DFT results

[GGA-PBEsol] ScHf3C2S2 (P3m1): elastic constant C33 = 334.1 GPa, elastic constant C44 = 143.5 GPa, Poisson's ratio (Hill average) = 0.202, longitudinal speed of sound in a polycrystal = 6.009 km/s, transverse speed of sound in a polycrystal = 3.671 km/s, elastic Debye temperature = 494.2 K
[LDA] KLaSe2 (P6_3/mmc): elastic constant C33 = 56.55 GPa, elastic constant C44 = 21.04 GPa, Poisson's ratio (Hill average) = 0.263, longitudinal speed of sound in a polycrystal = 3.816 km/s, transverse speed of sound in a polycrystal = 2.163 km/s, elastic Debye temperature = 229.8 K
[r²SCAN] BeO (P6_3/m): elastic constant C33 = 376.5 GPa, elastic constant C44 = 108.8 GPa, Poisson's ratio (Hill average) = 0.254, longitudinal speed of sound in a polycrystal = 11.16 km/s, transverse speed of sound in a polycrystal = 6.409 km/s, elastic Debye temperature = 1055 K [lab value: BeO (P63mc): longitudinal speed of sound = 12.4 km/s, Debye temperature = 1173 K (approximate); BeO (hexagonal, P63mc): Poisson's ratio = 0.26 (ceramic, 99.5% pure); BeO (wurtzite, P63mc): transverse speed of sound = 7.411 km/s (298 K, Hill average of single-crystal elastic constants, ultrasonic pulse)]
[r²SCAN] BaAg2S2 (I4/mmm): elastic constant C33 = 95.22 GPa, elastic constant C44 = 16.75 GPa, Poisson's ratio (Hill average) = 0.324, longitudinal speed of sound in a polycrystal = 3.850 km/s, transverse speed of sound in a polycrystal = 1.966 km/s, elastic Debye temperature = 231.5 K
[GGA-PBEsol] Mo2RhAl9 (P312): elastic constant C33 = 264.1 GPa, elastic constant C44 = 91.15 GPa, Poisson's ratio (Hill average) = 0.265, longitudinal speed of sound in a polycrystal = 7.000 km/s, transverse speed of sound in a polycrystal = 3.956 km/s, elastic Debye temperature = 532.7 K
[HSE] ScRh3B2 (P6/mmm): elastic constant C33 = 363.6 GPa, elastic constant C44 = 128.0 GPa, Poisson's ratio (Hill average) = 0.289, longitudinal speed of sound in a polycrystal = 6.911 km/s, transverse speed of sound in a polycrystal = 3.765 km/s, elastic Debye temperature = 540.4 K
[GGA-PBEsol] Ni4AuAl3 (P4/mmm): elastic constant C33 = 213.5 GPa, elastic constant C44 = 119.1 GPa, Poisson's ratio (Hill average) = 0.348
[GGA-PBEsol] SrNi2Si2N (I4/mmm): elastic constant C33 = 292.8 GPa, elastic constant C44 = 65.36 GPa, Poisson's ratio (Hill average) = 0.314, longitudinal speed of sound in a polycrystal = 6.305 km/s, transverse speed of sound in a polycrystal = 3.283 km/s, elastic Debye temperature = 451.1 K
[HSE] Rh5Ni (P4/mmm): elastic constant C33 = 412.6 GPa, elastic constant C44 = 198.4 GPa, Poisson's ratio (Hill average) = 0.257, longitudinal speed of sound in a polycrystal = 6.356 km/s, transverse speed of sound in a polycrystal = 3.633 km/s, elastic Debye temperature = 510.8 K
[HISS] MgRu2Ge2 (I4/mmm): elastic constant C33 = 217.6 GPa, elastic constant C44 = 24.44 GPa, Poisson's ratio (Hill average) = 0.369, longitudinal speed of sound in a polycrystal = 5.318 km/s, transverse speed of sound in a polycrystal = 2.422 km/s, elastic Debye temperature = 318.7 K
[LDA] ZrVI6 (P-31m) (remark: not the ground state): elastic constant C33 = 51.48 GPa, elastic constant C44 = 6.66 GPa, Poisson's ratio (Hill average) = 0.248
[GGA-PBEsol] InGaF6 (R-3): elastic constant C33 = 87.87 GPa, elastic constant C44 = 48.76 GPa, Poisson's ratio (Hill average) = 0.079, longitudinal speed of sound in a polycrystal = 3.771 km/s, transverse speed of sound in a polycrystal = 2.549 km/s, elastic Debye temperature = 349.4 K
[GGA-PBEsol] LiGeNO (R3m): elastic constant C33 = 150.8 GPa, elastic constant C44 = 34.66 GPa, Poisson's ratio (Hill average) = 0.258, longitudinal speed of sound in a polycrystal = 6.635 km/s, transverse speed of sound in a polycrystal = 3.792 km/s, elastic Debye temperature = 568.8 K
[GGA-PBEsol] Mg3Hg2ZnTe6 (P3m1): elastic constant C33 = 65.92 GPa, elastic constant C44 = 11.32 GPa, Poisson's ratio (Hill average) = 0.348, longitudinal speed of sound in a polycrystal = 3.237 km/s, transverse speed of sound in a polycrystal = 1.563 km/s, elastic Debye temperature = 163.3 K
[HSE] Y2ZrC3 (I4/mmm): elastic constant C33 = 284.9 GPa, elastic constant C44 = 83.93 GPa, Poisson's ratio (Hill average) = 0.261, longitudinal speed of sound in a polycrystal = 6.913 km/s, transverse speed of sound in a polycrystal = 3.931 km/s, elastic Debye temperature = 527.2 K
[GGA-PBEsol] Pt3O8 (R-3): elastic constant C33 = 292.0 GPa, elastic constant C44 = 103.8 GPa, Poisson's ratio (Hill average) = 0.229, longitudinal speed of sound in a polycrystal = 5.075 km/s, transverse speed of sound in a polycrystal = 3.010 km/s, elastic Debye temperature = 452.8 K
[HISS] Zr2Ge (I4/mcm): elastic constant C33 = 272.2 GPa, elastic constant C44 = 119.7 GPa, Poisson's ratio (Hill average) = 0.194, longitudinal speed of sound in a polycrystal = 6.230 km/s, transverse speed of sound in a polycrystal = 3.839 km/s, elastic Debye temperature = 465.9 K
[GGA-PBEsol] TiZrNb2Si2 (I4mm): elastic constant C33 = 333.2 GPa, elastic constant C44 = 74.27 GPa, Poisson's ratio (Hill average) = 0.355
[GGA-PBEsol] BaMg4Ga2Pb (P4/mmm): elastic constant C33 = 69.46 GPa, elastic constant C44 = 32.00 GPa, Poisson's ratio (Hill average) = 0.225, longitudinal speed of sound in a polycrystal = 4.019 km/s, transverse speed of sound in a polycrystal = 2.394 km/s, elastic Debye temperature = 267.6 K
[GGA-PBEsol] V4Rh (I4/m): elastic constant C33 = 355.4 GPa, elastic constant C44 = 77.70 GPa, Poisson's ratio (Hill average) = 0.323, longitudinal speed of sound in a polycrystal = 6.639 km/s, transverse speed of sound in a polycrystal = 3.393 km/s, elastic Debye temperature = 482.4 K
[GGA-PBEsol] Mg3PtZn3Ge2 (P-62m): elastic constant C33 = 124.2 GPa, elastic constant C44 = 24.42 GPa, Poisson's ratio (Hill average) = 0.348, longitudinal speed of sound in a polycrystal = 4.214 km/s, transverse speed of sound in a polycrystal = 2.035 km/s, elastic Debye temperature = 264.6 K
[GGA-PBEsol] MgLu2HfO6 (R-3): elastic constant C33 = 125.6 GPa, elastic constant C44 = 44.99 GPa, Poisson's ratio (Hill average) = 0.245, longitudinal speed of sound in a polycrystal = 4.901 km/s, transverse speed of sound in a polycrystal = 2.848 km/s, elastic Debye temperature = 405.7 K
[GGA-PBEsol] Zr4C2AsSe (P-6m2): elastic constant C33 = 308.9 GPa, elastic constant C44 = 146.1 GPa, Poisson's ratio (Hill average) = 0.235, longitudinal speed of sound in a polycrystal = 6.690 km/s, transverse speed of sound in a polycrystal = 3.937 km/s, elastic Debye temperature = 515.6 K
[GGA-PBEsol] ZnB2GeO6 (R-3): elastic constant C33 = 228.6 GPa, elastic constant C44 = 53.86 GPa, Poisson's ratio (Hill average) = 0.294, longitudinal speed of sound in a polycrystal = 7.727 km/s, transverse speed of sound in a polycrystal = 4.173 km/s, elastic Debye temperature = 672.7 K
[rVV10] Hf3S2Se2Te2 (P3m1): elastic constant C33 = 41.53 GPa, elastic constant C44 = 10.22 GPa, Poisson's ratio (Hill average) = 0.244
[GGA-PBEsol] ScAu2Ga4 (R-3m): elastic constant C33 = 137.4 GPa, elastic constant C44 = 19.49 GPa, Poisson's ratio (Hill average) = 0.375, longitudinal speed of sound in a polycrystal = 3.799 km/s, transverse speed of sound in a polycrystal = 1.696 km/s, elastic Debye temperature = 219.0 K
[GGA-PBEsol] In2Al2PSb3 (R3m): elastic constant C33 = 102.5 GPa, elastic constant C44 = 22.01 GPa, Poisson's ratio (Hill average) = 0.297, Vickers hardness (empirical estimate) = 3.654 GPa, longitudinal speed of sound in a polycrystal = 4.182 km/s, transverse speed of sound in a polycrystal = 2.245 km/s
[GGA-PBEsol] YNi3Au2 (P6/mmm): elastic constant C33 = 312.1 GPa, elastic constant C44 = 58.45 GPa, Poisson's ratio (Hill average) = 0.315, longitudinal speed of sound in a polycrystal = 4.625 km/s, transverse speed of sound in a polycrystal = 2.405 km/s, elastic Debye temperature = 320.4 K
[GGA-PBEsol] La3AuN3 (P4/mmm): elastic constant C33 = 308.7 GPa, elastic constant C44 = 54.97 GPa, Poisson's ratio (Hill average) = 0.280, longitudinal speed of sound in a polycrystal = 5.028 km/s, transverse speed of sound in a polycrystal = 2.781 km/s, elastic Debye temperature = 352.6 K
[HSE12] Hf4InAl (P-6m2): elastic constant C33 = 232.4 GPa, elastic constant C44 = 66.67 GPa, Poisson's ratio (Hill average) = 0.274, longitudinal speed of sound in a polycrystal = 4.196 km/s, transverse speed of sound in a polycrystal = 2.340 km/s, elastic Debye temperature = 281.7 K
[GGA-PBEsol] HfZr3Pd2 (P4mm): elastic constant C33 = 165.3 GPa, elastic constant C44 = 70.24 GPa, Poisson's ratio (Hill average) = 0.325, longitudinal speed of sound in a polycrystal = 4.706 km/s, transverse speed of sound in a polycrystal = 2.395 km/s, elastic Debye temperature = 298.1 K
[GGA-PBEsol] Mg3AuAl3Si2 (P-62m): elastic constant C33 = 151.0 GPa, elastic constant C44 = 41.01 GPa, Poisson's ratio (Hill average) = 0.268, longitudinal speed of sound in a polycrystal = 5.857 km/s, transverse speed of sound in a polycrystal = 3.296 km/s, elastic Debye temperature = 420.6 K